1. Mo2TiC3 in I4/mmm, #139: PBEsol+DMFT maximum dynamically screened moment of a d shell in the paramagnetic state 0.095 μB, largest instantaneous d-shell magnetic moment 1.728 μB, mass enhancement m*/m 1.089
2. Cs2CoRhS4 in Imm2: PBEsol+DMFT maximum dynamically screened moment of a d shell in the paramagnetic state 0.856 μB, largest instantaneous d-shell magnetic moment 1.653 μB, mass enhancement m*/m 1.707
3. TiNbAu in P4/nmm, #129: PBEsol+DMFT maximum dynamically screened moment of a d shell in the paramagnetic state 0.126 μB, largest instantaneous d-shell magnetic moment 1.751 μB, mass enhancement m*/m 1.143
4. Nb2AuC in R-3m, #166: PBEsol+DMFT maximum dynamically screened moment of a d shell in the paramagnetic state 0.046 μB, largest instantaneous d-shell magnetic moment 1.695 μB, mass enhancement m*/m 1.075
5. CoAlGe in P4/nmm, #129: PBEsol+DMFT maximum dynamically screened moment of a d shell in the paramagnetic state 0.274 μB, largest instantaneous d-shell magnetic moment 1.353 μB, mass enhancement m*/m 1.464
6. PdMn7 in Fm-3m, -3% biaxial strain in the (001) plane: PBEsol+DMFT maximum dynamically screened moment of a d shell in the paramagnetic state 1.016 μB, largest instantaneous d-shell magnetic moment 2.296 μB, mass enhancement m*/m 2.160
7. Co7Cu in Fm-3m, #225: PBEsol+DMFT maximum dynamically screened moment of a d shell in the paramagnetic state 0.906 μB, largest instantaneous d-shell magnetic moment 1.642 μB, mass enhancement m*/m 2.622
8. Co8SnGe in C2/m: PBEsol+DMFT maximum dynamically screened moment of a d shell in the paramagnetic state 0.664 μB, largest instantaneous d-shell magnetic moment 1.567 μB, mass enhancement m*/m 2.123